DFT results

With r2SCAN+rVV10, we obtain for CaYbPBr [R3m, rhombohedral] a N_3d(EF) of Ca in states/(eV·Ca atom) of 0.014, a N_5d(EF) of Yb in states/(eV·Yb atom) of 0.014, a N_4f(EF) of Yb in states/(eV·Yb atom) of 1.72, a N_3p(EF) of P in states/(eV·P atom) of 0.011 and a N_4p(EF) of Br in states/(eV·Br atom) of 0.003.